1. PdCoO2 (01-12)/NdPO4 (010) interface: r²SCAN+rVV10 with HSE06 band edges (remark: this method failed a lab check: a barrier's change between two metals on one substrate; 4f levels left out) Schottky barrier height for electrons 4.20 eV, Schottky barrier height for holes 3.31 eV
2. PdGa (100)/InI (010) interface: r²SCAN+rVV10 with HSE06 band edges (remark: this method failed a lab check: a barrier's change between two metals on one substrate) Schottky barrier height for electrons 0.55 eV, Schottky barrier height for holes 0.87 eV